Ce-doped antipolar orthorhombic Pbca HfO₂ with 6.25% of the cation sites occupied by Ce, in-plane cell vectors of the polar phase's (001) plane scaled by -2% biaxial strain, own orientation of lowest energy, one special quasi-random Hf₃₀Ce₂O₆₄ cell
functional: r2SCAN+rVV10
remark: not checked against measurements
shortest pseudocubic lattice parameter: 4.945 Å
pseudocubic lattice parameter bpc, with apc ≤ bpc ≤ cpc: 5.147 Å
longest pseudocubic lattice parameter: 5.247 Å

tetragonal (P42/nmc) ZrO2 with Sr on 3.12% of the cation sites and Mo on 3.12% of the cation sites, stress-free, one quasi-random Zr30SrMoO64 cell
functional: r2SCAN
remark: not checked against measurements
shortest pseudocubic lattice parameter: 5.109 Å
pseudocubic lattice parameter bpc, with apc ≤ bpc ≤ cpc: 5.119 Å
longest pseudocubic lattice parameter: 5.245 Å